DFT results

crystal	symmetry	system	method	remark	result
bare Mo(110)	-	C atom (in C8H20N2Si; bonded to 2 H, N and C; C-N 1.49 Å, C-C 1.52 Å) of reacted SiH2(NEt2)2 (split into C8H21N2Si (on Mo) and H (on Mo)), coverage 0.65 per nm²	RPBE ΔSCF on r2SCAN+rVV10 geometries	not checked against measurements; other products may be lower	core-level C 1s binding-energy shift (relative to C bonded to 2 H, N and C in gaseous SiH2(NEt2)2, after adding the adsorbate-free surface's work function) -0.76 eV
diffusion of the pair of substitutional S and a vacancy on Ni sites in bulk NiAl	-	-	RPBE+D4	the same calculation in r2SCAN missed its lab check	migration energy 2.76 eV
SiH3SiH2 on Si-terminated TaSi2(10-12) with 7.9 preadsorbed CH3 per nm²	-	1.53 nm² cell	rev-vdW-DF2	this method missed its lab check on clean surfaces; the surface itself rearranges; the layer rearranges into a higher form than its reference, and a lower one may exist; an adsorbed state may be short-lived; the layer has a lower arrangement that the search missed; the clean surface was searched harder than the layer	change in adsorbate binding energy from the clean surface (positive = weakened, negative = strengthened) 0.64 eV
polar orthorhombic (Pca21) ZrO2 with Gd on 12.5% of the cation sites and compensating vacancies on 3.12% of the O sites	-	clamped to the polar phase's (001) plane at 0% biaxial strain, in its own lowest orientation, one quasi-random Zr28Gd4O62 cell	r2SCAN+rVV10	not checked against measurements	shortest lattice parameter of the pseudocubic cell 5.110 Å; second-longest pseudocubic lattice parameter 5.168 Å; maximum pseudocubic lattice parameter 5.293 Å
Ge	Fd-3m	mode I cleavage on (111), cut between atomic planes 2.46 Å apart	DFT (r2SCAN)	-	tensile stress across the cleavage plane when rigidly opened by 0.15 Å 8.12 GPa; tensile stress across the cleavage plane when rigidly opened by 0.3 Å 14.3 GPa; tensile stress across the cleavage plane when rigidly opened by 0.45 Å 16.5 GPa; tensile stress across the cleavage plane when rigidly opened by 0.6 Å 16.9 GPa; tensile stress across the cleavage plane when rigidly opened by 0.8 Å 16.5 GPa; tensile stress across the cleavage plane when rigidly opened by 1.05 Å 14.4 GPa
N_O near the a-Al2O3/a-In3GaZn2O8 interface	-	0.1 Å into the amorphous In3GaZn2O8 from interface 1, at a site bonded to 1 Al + 1 Ga + 1 In	hybrid DFT (HSE06)	one site in one model; its depth differs with its charge; this method missed its lab check	Fermi contact coupling of 14N at the atom carrying the most spin, charge state +3 26.8 MHz
SiH3CH3 adsorbed on Si-terminated Mo3Si(110) precovered with 11.1 C per nm²	-	1.35 nm² cell	RPBE//rev-vdW-DF2	the same calculation in rev-vdW-DF2 missed its lab check on clean surfaces; the surface itself rearranges; the layer rearranges into a lower form than its reference; an adsorbed state may be short-lived; it may split as it lands; the layer has a lower arrangement that the search missed; may include a further rebuilding of the surface	adsorption energy ΔE_ads (exothermic negative) 0.15 eV
dissociation of adsorbed CH3OH into adsorbed CH2OH and H on O-precovered Ru(10-15) (8.9 O atoms per nm²)	-	1.35 nm² cell	harmonic transition-state theory on optB88-vdW//rev-vdW-DF2	the same calculation in rev-vdW-DF2 missed its lab check on clean surfaces' barriers; the layer rearranges into a higher form than its reference, and a lower one may exist; the search may have missed a lower arrangement of the layer	log10(k1/s⁻¹), forward step, T = 200 °C 2.8; log10(k1/s⁻¹), forward step, T = 300 °C 4.3; log10(k1/s⁻¹), forward step, T = 400 °C 5.4; log10 of the backward rate constant in site⁻¹ s⁻¹ at 300 °C and unit coverages 9.8
rutile TiO2	P4_2/mnm	complex of a H interstitial defect and an Al-on-Ti substitution (H_i–Al_Ti), charge +1, spin 1/2, about C1 symmetry, nucleus: O with 3 Ti at 1.90 to 2.12 Å, 2.73 Å from the atom with the most spin	hybrid DFT (HSE06)	-	smallest-magnitude principal value of the ¹⁷O hyperfine tensor -0.54 MHz; oxygen-17 hyperfine interaction tensor eigenvalue with the middle absolute value -0.91 MHz; ¹⁷O principal hyperfine coupling constant (largest in magnitude) -16.2 MHz; core spin-polarisation contribution to A_iso(¹⁷O) 4.25 MHz
cubic BN	-	complex of a vacant N site and a Mg-on-B substitution (Va_N–Mg_B), in its lowest form at each charge	hybrid DFT (HSE06)	not checked against measurements	ΔE_form at ε_vol = -1.5% (hydrostatic), q = +1, EF at VBM 289 meV; ΔE_form at ε_vol = +1.5% (hydrostatic), q = +1, EF at VBM -292 meV; formation energy relative to the unstrained crystal at -2% biaxial strain in the (001) plane, most stable orientation, defect charge +1, Fermi energy at the valence band edge 636 meV; formation energy relative to the unstrained crystal at +2% biaxial strain in the (001) plane, most stable orientation, defect charge +1, Fermi energy at the valence band edge -486 meV; E_form(ε = -1%) − E_form(ε = 0), uniaxial σ ∥ [110], q = +1, EF = EV, lowest-energy orientation 162 meV; E_form(ε = +1%) − E_form(ε = 0), uniaxial σ ∥ [110], q = +1, EF = EV, lowest-energy orientation -155 meV
m-HfO2	-	complex of a Zr-on-Hf substitution and a Mg-on-Hf substitution (Zr_Hf–Mg_Hf), charge -1, spin 1/2, about C1 symmetry, nucleus: Mg with 6 O at 2.02 to 2.24 Å, part of the defect, 2.17 Å from the atom with the most spin	PBEsol on HSE06 geometries	this charge is never the stable one	e²qQ/h for ²⁵Mg 3.75 MHz; net unpaired spin inside the atomic Voronoi polyhedron -0.003 electrons
GaF3(01-12) at its sixfold site	-	reaction Ga(C2H5)2* + F* + C2H6(g) → Ga(C2H5)3* + HF(g) at a top Ga atom (originally bonded to 6 F), 2.01 nm² cell	HSE06-D3(BJ)//r2SCAN+rVV10	not checked against measurements; a state may be metastable	reaction energy of the ligand's uptake 1.14 eV